Calculated properties

cesium rubidium technetium oxide (CsRb2TcO4) [I-42m, no. 121] by HSE06 (remark: doubtful: the cell and its end members may not have kept one structure) → mixing energy relative to Cs3TcO4 and Rb3TcO4 in the I-42m structure -9.068 meV atom⁻¹